First-principles data

Compound, Case, Functional, Remark, Shortest Cl(adsorbate)-Rh(surface) bond length [Å]
SiMeCl3 adsorbed on bare Rh(111), "coverage 1.01 per nm², intact", rev-vdW-DF2, "at best metastable, as a reacted form is lower in r2SCAN+rVV10", 2.66